bare Si(100) in the p(2×2) buckled-dimer reconstruction relative to OH-terminated amorphous HfO₂ (6.7 groups/nm²), initial uptake of BCl3 with no inhibitor, precursor at 10 Pa by transition-state theory on rev-vdW-DF2//r2SCAN+rVV10 (no better than guessing on published processes) (remark: this method missed its lab check on sticking probabilities; first steps on ideal surfaces, not a film's selectivity; one patch of a glass that a learned potential made; this approach missed its lab check on selectivity; uptake on HfO2 may be too high; uptake on bare Si may be too high) => log10 of the uptake rate on bare Si over that on HfO2 (400 °C) -0.8